PBEsol predicts that neutral V_{Si} (next to 3 Si and 1 Sn) in rhombohedral Sn4GeSi3 (R3m, rhombohedral) (cell size N_atoms = 32) (remark: doubtful: the average over energy may be far from the value at the Fermi level itself, and can even change the other way) has a density of states within about 0.4 eV of the Fermi level of 0.268 states/eV per atom. rVV10 gives trigonal Al2Mg2Se3Te2 (P-3m1, trigonal) a mean electron mass of 0.31 m_e. HSE06 gives the (110) facet of cubic TaO (Pm-3m, cubic) (film 15.8 angstroms in thickness) a theoretical band gap of 0.0 eV. r²SCAN+D3(BJ)-ATM gives Ge_{Sb} in monoclinic Sr4PSbI2 (P2/m, monoclinic) (sublattice concentration 1/4) a net spin moment of the cell of 1 μB and a largest spin moment on one atom of 0.461 μB. r2SCAN predicts that Ti_{Ca} in rhombohedral In3RhCa2 (R-3m, rhombohedral) (sublattice concentration 1/8) (remark: doubtful) has a substitution energy of 1.6 eV. v2-sregTM predicts that rhombohedral W5V8 (R-3m, rhombohedral) has a density of states within about 0.4 eV of the Fermi level of 0.871 states/eV per atom. HSE06 predicts that the (10-10) facet of hexagonal RhTiAs (P-62m, hexagonal) (film 11.1 angstroms in thickness) (remark: doubtful: it includes the strain energy of another functional's geometry) has a surface energy of 2.1 J/m2. PBEsol predicts that a neutral S-on-Sn antisite in a sheet of ZrSnS4 (36-atom cell) (remark: doubtful) has an electron affinity of 5.4 eV. PET-OMAD-S (machine-learned potential) gives Zn_{Al} (site 1 of 2) in rhombohedral Al3Pd4Ti (R-3m, rhombohedral) (sublattice concentration 1/12) a substitution energy of 0.6 eV. LDA predicts that rhombohedral Ni2Co2Fe3 (R3m, rhombohedral) has a net moment of 1.7 μB/atom. HSEsol predicts that Zr_{Ca} in tetragonal Al5RhCa (P4/mmm, tetragonal) (sublattice concentration 1/4) has a density of states within about 0.4 eV of the Fermi level of 0.241 states/eV per atom. LDA gives orthorhombic CuNiYLa (Amm2, orthorhombic) a density of states within about 0.2 eV of the Fermi level of 0.848 states/eV per atom. PET-OMAD-S (machine-learned potential) predicts that a neutral H interstitial in BeCd4SSe4 (R3m) (40-atom cell, from the pure elements) has a defect formation energy of 1.0 eV. SevenNet-l3i5 (machine-learned potential) predicts that the (100) facet of tetragonal GaIn4AsSb4 (I-4m2, tetragonal) (film 4.5 angstroms in thickness) has a surface energy of 0.3 J/m2. PBEsol gives In_{Na} (site 1 of 2) in C14 Laves phase BaNa2 (P63/mmc, hexagonal) (sublattice concentration 1/24) a substitution energy of -0.6 eV. r²SCAN+rVV10 gives the (101) surface of Ti3MoCo2 (P4/mmm) (8.6 Å film) a surface energy of 3.0 J/m2. r2SCAN predicts that orthorhombic MnZr2Hf3 (Cmmm, orthorhombic) has a volume of 20 Å³/atom. PBEsol predicts that Be_{Pt} in Cu3Au-type Pt3Ti (sublattice concentration 1/24) has a substitution energy of 1.0 eV. HSE06 gives the (110) surface of TiNb2 (I4/mmm) (11.5 Å film) (remark: doubtful: it includes the strain energy of another functional's geometry) a surface energy of 2.1 J/m2. PBEsol predicts that Se_{Cl} (site 5 of 6) in triclinic MnAgLi2Cl6 (P1, triclinic) (dopant: Se, 16.7%) has a theoretical gap between filled and empty levels of 0.147 eV. PBEsol+U predicts that Ge_{I} (site 2 of 2) in a sheet of InLiI4O12 (sublattice concentration 1/8) (remark: doubtful) has an ionization energy of 6.9 eV. r²SCAN-L predicts that neutral Zn_{Pd} in tetragonal Zn3AuPd2 (P4/mmm, tetragonal) (cell size N_atoms = 24) has a density of states within about 0.4 eV of the Fermi level of 0.328 states/eV per atom. r2SCAN predicts that the (001) surface of MgScGa (Pnma) (16.6 Å film) has a work function of 4.0 eV. SevenNet-l3i5 (machine-learned potential) predicts that CdGePAs (Cc) has a volume of 25 Å³/atom. TM predicts that Sb_{Ge} in rhombohedral Zn2Mg2SrGe2 (R-3m, rhombohedral) (sublattice concentration 1/8) has a density of states within about 0.4 eV of the Fermi level of 0.279 states/eV per atom. r²SCAN0 predicts that neutral Se_{i} in trigonal In2SeS (P3m1, trigonal) (cell size N_atoms = 36) has a theoretical widest gap near the Fermi level of 2.053 eV and a theoretical gap between filled and empty levels of 2.053 eV. HISS+SOC gives the (010) facet of monoclinic HgAg2GeS3Se (Cm, monoclinic) (film 15.9 angstroms in thickness) an electron affinity of 4.9 eV. DD-RSH-CAM gives LiVSe2 (R3m) a theoretical widest gap near the Fermi level of 0.403 eV and a theoretical gap between filled and empty levels of 0.403 eV. r2SCAN gives the (11-20) facet of trigonal CrMgF6 (P312, trigonal) (film 7.2 angstroms in thickness) a surface energy of 1.0 J/m2. DD-r²SCANH predicts that neutral V_{Ti} in tetragonal WTiK2N4 (I-4, tetragonal) (cell size N_atoms = 40) has a theoretical widest gap near the Fermi level of 1.516 eV, a theoretical gap between filled and empty levels of 1.492 eV, a net spin moment of the cell of 4 μB and a largest spin moment on one atom of 0.510 μB. PET-OMat-S (machine-learned potential) gives Lu_{Sc} (8-fold site) in hexagonal Sc5Ge3 (P63/mcm, hexagonal) (sublattice concentration 1/20) a substitution energy of 0.3 eV. rVV10 gives Te substituting for Bi (site 1 of 2) in BiS2 (C2/m) (1 in 12) a substitution energy of 1.7 eV.